We ran HSE06+D3(BJ) on Al₅GaS₆ [Cm, no. 8] (remark: doubtful: it includes the strain energy of another functional's geometry) and found that its formation energy referenced to the C2/m phases of GaS and AlS is 1.553 meV/atom. We ran DFT-LDA on AlGa₂S₃ [Cm, no. 8] (remark: doubtful: it includes the strain energy of another functional's geometry) and found that its formation energy referenced to the C2/m phases of GaS and AlS is -8.061 meV/atom.